crystal & space group & system & theory & result \\
\hline
SrBi2O4 & - & sheet & DFT (PBE) & valence band maximum below the vacuum level 4.73 eV \\
monoclinic CoGe & - & +2.4% biaxial strain in the (001) plane & DFT (PBE) & N(E) within ~0.2 eV of EF 0.626 states/eV per atom \\
KYS2 & R-3m & -1.5% uniaxial strain along [1-100] & DFT (PBE) & E(ε) − E(0) 1.473 meV/atom; longitudinal stress in uniaxial tension (+) or compression (−) -1.154 GPa \\
CoNi3Ge2Si2 & No. 6 & +0.8% biaxial strain in the (010) plane & DFT-LDA & N(E) within ~0.2 eV of EF 0.312 states/eV per atom \\
Cd2Zn6S5Se3 & No. 156 & - & HSE06@PBE & computed direct band gap 1.738 eV \\
Ti6CN5 & No. 12 & +2.25% biaxial strain in the (100) plane & PET-OMat-S (machine-learned potential) & E(ε) − E(0) 15.60 meV/atom; direction-averaged in-plane stress σip (positive for tension) 11.24 GPa \\
B2 FeAl & - & +1.6% biaxial strain in the (001) plane, other dimensions held & DFT-LDA & magnetic moment 0.36 Bohr magnetons per atom \\
YSc3InN5 & No. 160 & - & DFT (PBE) & total (electronic + ionic) dielectric constant 60.3 \\
CrMnTe2 & No. 123 & - & DFT (PBE) & computed energy gap 0.00 eV \\
Zr2N & P42/mnm & - & DFT (r2SCAN) & mass per unit volume 6.734 g cm⁻³; average nearest-neighbor distance 2.270 Å; lattice parameter a 5.416 Å; unit-cell edge length c 3.304 Å; mean bond length between the Zr site and its 3 nearest neighbours 2.271 Å \\
Ni2AuSn & No. 123 & +3.6% biaxial strain in the (001) plane & DFT (r2SCAN) & average volume per atom 14.6 Å³ per atom \\
RbGeBrI2 & No. 8 & +1.2% uniaxial strain along [001] & DFT (PBEsol) & hole effective mass (harmonic mean over directions) 0.131 m_e; E(ε) − E(0) 0.277 meV/atom; longitudinal stress in uniaxial tension (+) or compression (−) 0.237 GPa \\